At the DD-r2SCAN level, Ca on Al's site next to Hf on Al's site in wurtzite AlN (space group P63mc) (in its lowest form at each charge) (remark: not checked against measurements) shows a lowest principal value of the defect elastic dipole, q = +1, Fermi energy at the valence-band maximum (expansion positive) of 25.0 eV, a second-largest principal value of the elastic dipole tensor P_ij at q = +1 with the Fermi level at the valence band edge (positive sign for expansion) of 26.7 eV and a largest elastic dipole eigenvalue at charge +1, Fermi energy at the valence-band maximum (positive if the lattice expands) of 29.6 eV. According to DFT (r2SCAN), C on O's site next to Ga on Al's site in α-Al2O3 (space group R-3c) (in its lowest form at each charge) (remark: not checked against measurements) has a lowest principal value of the defect elastic dipole, q = -2, Fermi energy at the valence-band maximum (expansion positive) of 11.0 eV, a second-largest principal value of the elastic dipole tensor P_ij at q = -2 with the Fermi level at the valence band edge (positive sign for expansion) of 28.5 eV and a largest elastic dipole eigenvalue at charge -2, Fermi energy at the valence-band maximum (positive if the lattice expands) of 31.7 eV. At the DD-r2SCAN level, the complex formed by a substitutional tantalum impurity at the hafnium site and a substitutional nitrogen impurity at the oxygen site in monoclinic hafnium oxide (space group P2₁/c) (minimum-energy configuration at every charge state) (remark: the supercell may bias an open shell's anisotropy; not checked against measurements) shows a lowest principal value of the defect elastic dipole, q = -1, Fermi energy at the valence-band maximum (expansion positive) of -2.2 eV, a second-largest principal value of the elastic dipole tensor P_ij at q = -1 with the Fermi level at the valence band edge (positive sign for expansion) of -1.0 eV and a largest elastic dipole eigenvalue at charge -1, Fermi energy at the valence-band maximum (positive if the lattice expands) of 5.2 eV. At the DD-r2SCAN level, the complex formed by the carbon interstitial and substitutional antimony in Si (silicon) (minimum-energy configuration at every charge state) shows a lowest eigenvalue of the elastic dipole tensor in charge state 0 (positive for lattice expansion) of 2.5 eV, an intermediate eigenvalue of the elastic dipole tensor in charge state 0 (positive for lattice expansion) of 9.8 eV and a P_1 in the 0 charge state (elastic dipole principal values ordered P_1 ≥ P_2 ≥ P_3, positive for dilatation of the crystal) of 22.5 eV. According to DD-r2SCAN, the complex formed by a substitutional silicon impurity at the gallium site and a substitutional lithium impurity at the gallium site in GaN (gallium nitride) (minimum-energy configuration at every charge state) (remark: not checked against measurements) has a lowest principal value of the defect elastic dipole, q = +1, Fermi energy at the valence-band maximum (expansion positive) of -6.2 eV, a second-largest principal value of the elastic dipole tensor P_ij at q = +1 with the Fermi level at the valence band edge (positive sign for expansion) of -3.0 eV and a largest elastic dipole eigenvalue at charge +1, Fermi energy at the valence-band maximum (positive if the lattice expands) of 2.2 eV. At the hybrid DFT (HSE06) level, the complex formed by a missing oxygen atom and a substitutional fluorine impurity at the oxygen site in baddeleyite (zirconia) (in the energetically most favorable arrangement on its migration route) (remark: a rival form or path lies close; not checked against measurements) shows a lowest principal value of the defect elastic dipole, q = +1, Fermi energy at the valence-band maximum (expansion positive) of -3.1 eV, a second-largest principal value of the elastic dipole tensor P_ij at q = +1 with the Fermi level at the valence band edge (positive sign for expansion) of 0.3 eV and a largest elastic dipole eigenvalue at charge +1, Fermi energy at the valence-band maximum (positive if the lattice expands) of 2.0 eV. According to DD-r2SCAN, a silicon–carbon divacancy in 4H-silicon carbide (minimum-energy configuration at every charge state) (remark: the spin is unsure; not checked against measurements) has a lowest eigenvalue of the elastic dipole tensor in charge state 0 (positive for lattice expansion) of -5.3 eV, an intermediate eigenvalue of the elastic dipole tensor in charge state 0 (positive for lattice expansion) of -4.8 eV and a P_1 in the 0 charge state (elastic dipole principal values ordered P_1 ≥ P_2 ≥ P_3, positive for dilatation of the crystal) of 4.9 eV. At the DD-r2SCAN level, the complex formed by an oxygen self-interstitial and a substitutional silicon impurity at the yttrium site in cubic yttrium oxide (space group Ia3̄) (minimum-energy configuration at every charge state) (remark: the pair may not be bound; not checked against measurements) shows a lowest principal value of the defect elastic dipole, q = -3, Fermi energy at the valence-band maximum (expansion positive) of 2.9 eV, a second-largest principal value of the elastic dipole tensor P_ij at q = -3 with the Fermi level at the valence band edge (positive sign for expansion) of 6.8 eV and a largest elastic dipole eigenvalue at charge -3, Fermi energy at the valence-band maximum (positive if the lattice expands) of 18.7 eV. According to hybrid DFT (HSE06), Hf on Si's site next to interstitial K in α-quartz SiO2 (space group P3221) (in its lowest form at each charge) (remark: depends on the cell's size; not checked against measurements) has a lowest principal value of the defect elastic dipole, q = +1, Fermi energy at the valence-band maximum (expansion positive) of 3.1 eV, a second-largest principal value of the elastic dipole tensor P_ij at q = +1 with the Fermi level at the valence band edge (positive sign for expansion) of 9.2 eV and a largest elastic dipole eigenvalue at charge +1, Fermi energy at the valence-band maximum (positive if the lattice expands) of 17.7 eV. At the DFT (r2SCAN) level, Ca on Ga's site next to interstitial Ga in β-Ga2O3 (space group C2/m) (in its lowest form at each charge) (remark: not checked against measurements) shows a lowest eigenvalue of the elastic dipole tensor in charge state 0 (positive for lattice expansion) of 30.3 eV, an intermediate eigenvalue of the elastic dipole tensor in charge state 0 (positive for lattice expansion) of 36.7 eV and a P_1 in the 0 charge state (elastic dipole principal values ordered P_1 ≥ P_2 ≥ P_3, positive for dilatation of the crystal) of 41.0 eV. According to DFT-PBEsol, the complex formed by a missing oxygen atom and a substitutional fluorine impurity at the oxygen site in wurtzite beryllium oxide (space group P6₃mc) (in the energetically most favorable arrangement on its migration route) (remark: a rival form or path lies close; not checked against measurements) has a lowest principal value of the defect elastic dipole, q = +1, Fermi energy at the valence-band maximum (expansion positive) of -2.9 eV, a second-largest principal value of the elastic dipole tensor P_ij at q = +1 with the Fermi level at the valence band edge (positive sign for expansion) of -2.0 eV and a largest elastic dipole eigenvalue at charge +1, Fermi energy at the valence-band maximum (positive if the lattice expands) of 5.3 eV. At the hybrid DFT (HSE06) level, Ir on Ga's site in CuAu-I ordered InGaAs2 (space group P-4m2) (an ordered alloy, in its lowest form at each charge) (remark: not checked against measurements) shows a lowest principal value of the defect elastic dipole, q = +1, Fermi energy at the valence-band maximum (expansion positive) of -4.4 eV, a second-largest principal value of the elastic dipole tensor P_ij at q = +1 with the Fermi level at the valence band edge (positive sign for expansion) of -2.5 eV and a largest elastic dipole eigenvalue at charge +1, Fermi energy at the valence-band maximum (positive if the lattice expands) of 3.5 eV. At the DFT (r2SCAN) level, Al on Zr's site next to Y on Hf's site in HfZrO4 (space group Pc) (an ordered alloy, in its lowest form at each charge) (remark: not checked against measurements) shows a lowest eigenvalue of the elastic dipole tensor in charge state 0 (positive for lattice expansion) of 3.9 eV, an intermediate eigenvalue of the elastic dipole tensor in charge state 0 (positive for lattice expansion) of 10.9 eV and a P_1 in the 0 charge state (elastic dipole principal values ordered P_1 ≥ P_2 ≥ P_3, positive for dilatation of the crystal) of 11.7 eV. According to hybrid DFT (HSE06), Te on P's site next to a vacancy of Ga in zinc-blende GaP (space group F-43m) (in its lowest form at each charge) (remark: not checked against measurements) has a lowest principal value of the defect elastic dipole, q = -2, Fermi energy at the valence-band maximum (expansion positive) of -2.9 eV, a second-largest principal value of the elastic dipole tensor P_ij at q = -2 with the Fermi level at the valence band edge (positive sign for expansion) of 0.4 eV and a largest elastic dipole eigenvalue at charge -2, Fermi energy at the valence-band maximum (positive if the lattice expands) of 0.4 eV. At the DD-r2SCAN level, the complex formed by a missing oxygen atom and a substitutional titanium impurity at the hafnium site in HfSiO₄ (hafnium silicate) (space group I4₁/amd) (minimum-energy configuration at every charge state) (remark: the supercell may bias an open shell's anisotropy; not checked against measurements) shows a lowest principal value of the defect elastic dipole, q = +1, Fermi energy at the valence-band maximum (expansion positive) of -9.4 eV, a second-largest principal value of the elastic dipole tensor P_ij at q = +1 with the Fermi level at the valence band edge (positive sign for expansion) of 0.0 eV and a largest elastic dipole eigenvalue at charge +1, Fermi energy at the valence-band maximum (positive if the lattice expands) of 8.4 eV.